DFT results

Task: estimate the r2SCAN meta-GGA result for Au<sub>3</sub>Y<sub>4</sub>Zn (Pmm2).
Answer: ε<sub>2</sub>^inter(3 eV) 4.9 and ε<sub>2</sub>^inter(5 eV) 6.8

Task: estimate the r2SCAN meta-GGA result for AgAu<sub>2</sub>Sn<sub>8</sub> (C2/m).
Answer: calculated fundamental gap including spin–orbit effects 0.00 eV